{"formula": "a-Ge0.36Te0.35Se0.29", "xc": "r2SCAN+rVV10", "remark": "a learned potential made the glass; this method failed its lab check; its conductivities tend to be low", "600 K thermal conductivity by the Allen-Feldman (AF) method [W/(m K)]": 0.142}
{"formula": "a-Nb0.69Ta0.18Ti0.13O2.435", "xc": "r2SCAN+rVV10", "remark": "a learned potential made the glass; the cells have voids; this method failed its lab check; its conductivities tend to be low", "100 K thermal conductivity by the Allen-Feldman (AF) method [W/(m K)]": 0.392, "150 K thermal conductivity by the Allen-Feldman (AF) method [W/(m K)]": 0.533, "200 K thermal conductivity by the Allen-Feldman (AF) method [W/(m K)]": 0.631, "250 K thermal conductivity by the Allen-Feldman (AF) method [W/(m K)]": 0.702, "400 K thermal conductivity by the Allen-Feldman (AF) method [W/(m K)]": 0.820, "500 K thermal conductivity by the Allen-Feldman (AF) method [W/(m K)]": 0.859}
{"formula": "amorphous Zn53Al24In23 oxide", "xc": "r2SCAN+rVV10", "remark": "a learned potential made the glass; this method failed its lab check; its conductivities tend to be low", "600 K thermal conductivity by the Allen-Feldman (AF) method [W/(m K)]": 0.852}
{"formula": "amorphous Si56Mg39Ti5 oxide", "xc": "r2SCAN+rVV10", "remark": "a learned potential made the glass; this method failed its lab check; its conductivities tend to be low", "600 K thermal conductivity by the Allen-Feldman (AF) method [W/(m K)]": 1.25}
{"formula": "amorphous (SnO2)0.728(Ga2O3)0.156(ZnO)0.116", "xc": "r2SCAN+rVV10", "remark": "a learned potential made the glass; this method failed its lab check; its conductivities tend to be low", "100 K thermal conductivity by the Allen-Feldman (AF) method [W/(m K)]": 0.440, "150 K thermal conductivity by the Allen-Feldman (AF) method [W/(m K)]": 0.587, "200 K thermal conductivity by the Allen-Feldman (AF) method [W/(m K)]": 0.690, "250 K thermal conductivity by the Allen-Feldman (AF) method [W/(m K)]": 0.762, "400 K thermal conductivity by the Allen-Feldman (AF) method [W/(m K)]": 0.876, "500 K thermal conductivity by the Allen-Feldman (AF) method [W/(m K)]": 0.911}
{"formula": "amorphous (In2O3)0.342(SiO2)0.349(SnO2)0.309", "xc": "r2SCAN+rVV10", "remark": "a learned potential made the glass; this method failed its lab check; its conductivities tend to be low", "600 K thermal conductivity by the Allen-Feldman (AF) method [W/(m K)]": 0.727}
{"formula": "a-Nb0.5Ti0.5O2.25", "xc": "r2SCAN+rVV10", "remark": "a learned potential made the glass; this method failed its lab check; its conductivities tend to be low", "600 K thermal conductivity by the Allen-Feldman (AF) method [W/(m K)]": 1.14}
{"formula": "a-Ge0.29Si0.13Te0.42Se0.16", "xc": "r2SCAN+rVV10", "remark": "a learned potential made the glass; this method failed its lab check; its conductivities tend to be low", "600 K thermal conductivity by the Allen-Feldman (AF) method [W/(m K)]": 0.139}
{"formula": "a-In0.5Sn0.29Al0.21O1.645", "xc": "r2SCAN+rVV10", "remark": "a learned potential made the glass; this method failed its lab check; its conductivities tend to be low", "600 K thermal conductivity by the Allen-Feldman (AF) method [W/(m K)]": 0.916}
{"formula": "a-B0.55Si0.45O1.725", "xc": "r2SCAN+rVV10", "remark": "a learned potential made the glass; the cells have voids; this method failed its lab check; its conductivities tend to be low", "100 K thermal conductivity by the Allen-Feldman (AF) method [W/(m K)]": 0.344, "150 K thermal conductivity by the Allen-Feldman (AF) method [W/(m K)]": 0.470, "200 K thermal conductivity by the Allen-Feldman (AF) method [W/(m K)]": 0.564, "250 K thermal conductivity by the Allen-Feldman (AF) method [W/(m K)]": 0.637, "400 K thermal conductivity by the Allen-Feldman (AF) method [W/(m K)]": 0.783, "500 K thermal conductivity by the Allen-Feldman (AF) method [W/(m K)]": 0.844}
{"formula": "an amorphous solid of 12.0% As, 33.0% Ge, 55.0% Se by atoms", "xc": "r2SCAN+rVV10", "remark": "a learned potential made the glass; this method failed its lab check; its conductivities tend to be low", "600 K thermal conductivity by the Allen-Feldman (AF) method [W/(m K)]": 0.169}
{"formula": "amorphous In64Zn21Ga9Sn6 oxide", "xc": "r2SCAN+rVV10", "remark": "a learned potential made the glass; this method failed its lab check; its conductivities tend to be low", "600 K thermal conductivity by the Allen-Feldman (AF) method [W/(m K)]": 0.915}
{"formula": "a-Ge0.16Sb0.2Se0.64", "xc": "r2SCAN+rVV10", "remark": "a learned potential made the glass; this method failed its lab check; its conductivities tend to be low", "600 K thermal conductivity by the Allen-Feldman (AF) method [W/(m K)]": 0.150}
{"formula": "amorphous Al50Si50 oxynitride with 19% N", "xc": "r2SCAN+rVV10", "remark": "a learned potential made the glass; this method failed its lab check; its conductivities tend to be low", "100 K thermal conductivity by the Allen-Feldman (AF) method [W/(m K)]": 0.472, "150 K thermal conductivity by the Allen-Feldman (AF) method [W/(m K)]": 0.720, "200 K thermal conductivity by the Allen-Feldman (AF) method [W/(m K)]": 0.907, "250 K thermal conductivity by the Allen-Feldman (AF) method [W/(m K)]": 1.05, "400 K thermal conductivity by the Allen-Feldman (AF) method [W/(m K)]": 1.29, "500 K thermal conductivity by the Allen-Feldman (AF) method [W/(m K)]": 1.37}
{"formula": "a-Hf0.53Ta0.25Si0.22O2.125", "xc": "r2SCAN+rVV10", "remark": "a learned potential made the glass; this method failed its lab check; its conductivities tend to be low", "100 K thermal conductivity by the Allen-Feldman (AF) method [W/(m K)]": 0.332, "150 K thermal conductivity by the Allen-Feldman (AF) method [W/(m K)]": 0.450, "200 K thermal conductivity by the Allen-Feldman (AF) method [W/(m K)]": 0.539, "250 K thermal conductivity by the Allen-Feldman (AF) method [W/(m K)]": 0.605, "400 K thermal conductivity by the Allen-Feldman (AF) method [W/(m K)]": 0.720, "500 K thermal conductivity by the Allen-Feldman (AF) method [W/(m K)]": 0.759}
{"formula": "a-Hf0.71Al0.22Ti0.07O1.89", "xc": "r2SCAN+rVV10", "remark": "a learned potential made the glass; this method failed its lab check; its conductivities tend to be low", "600 K thermal conductivity by the Allen-Feldman (AF) method [W/(m K)]": 1.03}
{"formula": "a-C (3.464 g/cm3)", "xc": "r2SCAN+rVV10", "remark": "a learned potential made the glass; the glass is under strong stress; this method failed its lab check; its conductivities tend to be low", "600 K thermal conductivity by the Allen-Feldman (AF) method [W/(m K)]": 4.84}
{"formula": "a-Al0.49Zr0.2K0.17B0.14O1.43", "xc": "r2SCAN+rVV10", "remark": "a learned potential made the glass; this method failed its lab check; its conductivities tend to be low", "100 K thermal conductivity by the Allen-Feldman (AF) method [W/(m K)]": 0.405, "150 K thermal conductivity by the Allen-Feldman (AF) method [W/(m K)]": 0.554, "200 K thermal conductivity by the Allen-Feldman (AF) method [W/(m K)]": 0.660, "250 K thermal conductivity by the Allen-Feldman (AF) method [W/(m K)]": 0.736, "400 K thermal conductivity by the Allen-Feldman (AF) method [W/(m K)]": 0.865, "500 K thermal conductivity by the Allen-Feldman (AF) method [W/(m K)]": 0.907}
{"formula": "amorphous Ta95Si5 oxide", "xc": "r2SCAN+rVV10", "remark": "a learned potential made the glass; this method failed its lab check; its conductivities tend to be low", "600 K thermal conductivity by the Allen-Feldman (AF) method [W/(m K)]": 0.750}
{"formula": "a-In0.43Ge0.22Sn0.19Si0.16O1.785", "xc": "r2SCAN+rVV10", "remark": "a learned potential made the glass; this method failed its lab check; its conductivities tend to be low", "100 K thermal conductivity by the Allen-Feldman (AF) method [W/(m K)]": 0.385, "150 K thermal conductivity by the Allen-Feldman (AF) method [W/(m K)]": 0.497, "200 K thermal conductivity by the Allen-Feldman (AF) method [W/(m K)]": 0.571, "250 K thermal conductivity by the Allen-Feldman (AF) method [W/(m K)]": 0.621, "400 K thermal conductivity by the Allen-Feldman (AF) method [W/(m K)]": 0.700, "500 K thermal conductivity by the Allen-Feldman (AF) method [W/(m K)]": 0.724}
{"formula": "a-Ge0.36Se0.14S0.5", "xc": "r2SCAN+rVV10", "remark": "a learned potential made the glass; this method failed its lab check; its conductivities tend to be low", "100 K thermal conductivity by the Allen-Feldman (AF) method [W/(m K)]": 0.170, "150 K thermal conductivity by the Allen-Feldman (AF) method [W/(m K)]": 0.190, "200 K thermal conductivity by the Allen-Feldman (AF) method [W/(m K)]": 0.201, "250 K thermal conductivity by the Allen-Feldman (AF) method [W/(m K)]": 0.207, "400 K thermal conductivity by the Allen-Feldman (AF) method [W/(m K)]": 0.215, "500 K thermal conductivity by the Allen-Feldman (AF) method [W/(m K)]": 0.217}
{"formula": "Si14C76O10 glass (density 2.637 g/cm³)", "xc": "r2SCAN+rVV10", "remark": "a learned potential made the glass; this method failed its lab check; its conductivities tend to be low", "600 K thermal conductivity by the Allen-Feldman (AF) method [W/(m K)]": 2.09}
{"formula": "amorphous Sb19Ge16Se43Te22", "xc": "r2SCAN+rVV10", "remark": "a learned potential made the glass; this method failed its lab check; its conductivities tend to be low", "600 K thermal conductivity by the Allen-Feldman (AF) method [W/(m K)]": 0.140}
{"formula": "a-Ge–As–Te (20 at.% Ge, 30 at.% As and 50 at.% Te)", "xc": "r2SCAN+rVV10", "remark": "a learned potential made the glass; this method failed its lab check; its conductivities tend to be low", "100 K thermal conductivity by the Allen-Feldman (AF) method [W/(m K)]": 0.126, "150 K thermal conductivity by the Allen-Feldman (AF) method [W/(m K)]": 0.132, "200 K thermal conductivity by the Allen-Feldman (AF) method [W/(m K)]": 0.134, "250 K thermal conductivity by the Allen-Feldman (AF) method [W/(m K)]": 0.135, "400 K thermal conductivity by the Allen-Feldman (AF) method [W/(m K)]": 0.136, "500 K thermal conductivity by the Allen-Feldman (AF) method [W/(m K)]": 0.136}
{"formula": "a-Ti0.5Ta0.26Zr0.24O2.13", "xc": "r2SCAN+rVV10", "remark": "a learned potential made the glass; this method failed its lab check; its conductivities tend to be low", "100 K thermal conductivity by the Allen-Feldman (AF) method [W/(m K)]": 0.423, "150 K thermal conductivity by the Allen-Feldman (AF) method [W/(m K)]": 0.617, "200 K thermal conductivity by the Allen-Feldman (AF) method [W/(m K)]": 0.762, "250 K thermal conductivity by the Allen-Feldman (AF) method [W/(m K)]": 0.868, "400 K thermal conductivity by the Allen-Feldman (AF) method [W/(m K)]": 1.04, "500 K thermal conductivity by the Allen-Feldman (AF) method [W/(m K)]": 1.10}
{"formula": "amorphous Hf95Nb5 oxide", "xc": "r2SCAN+rVV10", "remark": "a learned potential made the glass; this method failed its lab check; its conductivities tend to be low", "600 K thermal conductivity by the Allen-Feldman (AF) method [W/(m K)]": 1.05}
{"formula": "a-Zr0.57Mg0.29La0.14O1.64", "xc": "r2SCAN+rVV10", "remark": "a learned potential made the glass; this method failed its lab check; its conductivities tend to be low", "600 K thermal conductivity by the Allen-Feldman (AF) method [W/(m K)]": 1.11}
{"formula": "amorphous Si62Al20B12P6 oxide", "xc": "r2SCAN+rVV10", "remark": "a learned potential made the glass; this method failed its lab check; its conductivities tend to be low", "600 K thermal conductivity by the Allen-Feldman (AF) method [W/(m K)]": 1.06}
{"formula": "amorphous Sn69W16Zn15 oxide", "xc": "r2SCAN+rVV10", "remark": "a learned potential made the glass; this method failed its lab check; its conductivities tend to be low", "600 K thermal conductivity by the Allen-Feldman (AF) method [W/(m K)]": 0.787}
{"formula": "a-Hf0.55Zr0.45Ox", "xc": "r2SCAN+rVV10", "remark": "a learned potential made the glass; this method failed its lab check; its conductivities tend to be low", "100 K thermal conductivity by the Allen-Feldman (AF) method [W/(m K)]": 0.421, "150 K thermal conductivity by the Allen-Feldman (AF) method [W/(m K)]": 0.593, "200 K thermal conductivity by the Allen-Feldman (AF) method [W/(m K)]": 0.722, "250 K thermal conductivity by the Allen-Feldman (AF) method [W/(m K)]": 0.815, "400 K thermal conductivity by the Allen-Feldman (AF) method [W/(m K)]": 0.961, "500 K thermal conductivity by the Allen-Feldman (AF) method [W/(m K)]": 1.01}
{"formula": "a-Si0.55Zr0.25Ti0.2O2", "xc": "r2SCAN+rVV10", "remark": "a learned potential made the glass; this method failed its lab check; its conductivities tend to be low", "600 K thermal conductivity by the Allen-Feldman (AF) method [W/(m K)]": 0.989}
{"formula": "a-Hf0.67Si0.26Zr0.07O2", "xc": "r2SCAN+rVV10", "remark": "a learned potential made the glass; this method failed its lab check; its conductivities tend to be low", "100 K thermal conductivity by the Allen-Feldman (AF) method [W/(m K)]": 0.344, "150 K thermal conductivity by the Allen-Feldman (AF) method [W/(m K)]": 0.471, "200 K thermal conductivity by the Allen-Feldman (AF) method [W/(m K)]": 0.569, "250 K thermal conductivity by the Allen-Feldman (AF) method [W/(m K)]": 0.642, "400 K thermal conductivity by the Allen-Feldman (AF) method [W/(m K)]": 0.766, "500 K thermal conductivity by the Allen-Feldman (AF) method [W/(m K)]": 0.807}